First-principles data

crystal	symmetry	functional	volume [Å³/atom]
Al2GaPAs2	Imm2	PET-OMat-S (machine-learned potential)	22.7
LaGaTe3	P3m1	PBE+D3(BJ)	34.4
Zn2Ni2TiSiO8	Imm2	rigid-ion Morse (force field)	10.0
TlGaTeSe	Ima2	WC	28.0